| crystal | space group | case | theory | remark | result | experimental value |
|---|---|---|---|---|---|---|
| CsScSeTe | R3m, No. 160 | - | GGA-PBEsol | - | formation enthalpy -1.41 eV atom⁻¹ | - |
| Ba<sub>2</sub>MgSe<sub>2</sub>Cl<sub>2</sub> | I4/mmm, No. 139 | - | TASK | - | calculated electronic band gap 3.74 eV | - |
| MgFeF6 | R-3 | - | SOGGA11 | doubtful | formation enthalpy -2.32 eV atom⁻¹ | - |
| B1 magnesium selenide | - | sheared by +3.6% between the [110] and [001] axes | evGW@r²SCAN | - | calculated lowest direct bandgap 4.296 eV | unstrained MgSe (zincblende, F-43m): band gap = 4.0 eV |